Computed values

PET-OMAD-S (machine-learned potential) run on Li4Zn3 (space group R-3m), started as C2/m finished: Debye characteristic temperature from elastic data = 330.1 K
r2SCAN meta-GGA run on Re5Fe3 (space group Cmmm) finished: Debye characteristic temperature from elastic data = 436.6 K
MACE-MPA-0 (machine-learned potential) run on ZnFe3 (space group Immm) finished: Debye characteristic temperature from elastic data = 391.2 K
r2SCAN meta-GGA run on Mg2PbH6 (space group P-31m) finished: Debye characteristic temperature from elastic data = 348.3 K
HSE06 hybrid DFT run on SrSi4O9 (space group C2) finished: Debye characteristic temperature from elastic data = 709.4 K
r2SCAN meta-GGA run on Lu3ZrAs4 (space group Cmmm) finished: Debye characteristic temperature from elastic data = 329.9 K
r2SCAN meta-GGA run on Al5AuMoW (space group Pmm2) finished: Debye characteristic temperature from elastic data = 462.1 K
DFT (PBEsol) run on Cd3PCl3 (space group Pm), using the Cd3AsCl3 cell parameters finished: Debye characteristic temperature from elastic data = 160.0 K